| Crystal | Symmetry | Case | Method | Result |
|---|---|---|---|---|
| RbAgSnCl₆ | No. 149 | - | DFT (LDA) | volume 29 Å³/atom |
| GaAl₄P₂As₃ | No. 44 | - | DFT (LDA) | hole mass (harmonic mean over directions) 0.266 m_e |
| titanium tritelluride | No. 11 | - | BEEF-vdW | density of states within about 0.4 eV of the Fermi level 0.402 states/eV per atom |
| MgIn₂ | No. 155 | - | vdW-DF-cx | volume 24 Å³/atom |
| Nb₄InAlC₂ | No. 187 | - | DFT-PBEsol | formation energy -0.5 eV/atom |
| CaSn2Se3 | P-3m1 | - | r²SCAN+SOC | formation energy -1.0 eV/atom |
| In2Al3As4Sb | R3m | - | optB88-vdW | theoretical smallest direct gap 0.233 eV |
| CsTbS2 | P63/mmc | - | DFT-HSE06 | magnetic moment 1.5 μB/atom |
| SrMgTaPt₂ | No. 119 | - | DFT-PBEsol | density of states within about 0.2 eV of the Fermi level 1.012 states/eV per atom; shear modulus (Hill average) 25.29 GPa; Young's modulus (Hill average) 70.42 GPa; elastic constant C11 122.9 GPa; elastic constant C12 98.67 GPa; elastic constant C13 98.36 GPa |
| Ti₃SO₅ | No. 157 | - | rVV10 | volume 14 Å³/atom |
| MgCdZnTe₃ | No. 186 | - | DFT-PBEsol | volume 32 Å³/atom |
| Mo3WO12 | Cm | +1.2% biaxial strain in the (001) plane | HISS | theoretical band gap 3.3 eV |